When rhombohedral Sn2Si2GeC3 (space group R3m) is calculated with PBE (remark: doubtful: the cell and its end members may not have kept one structure), the SnSiGe2–SnSiC2 mixing energy (R3m endmembers as reference) is 56.40 meV atom⁻¹.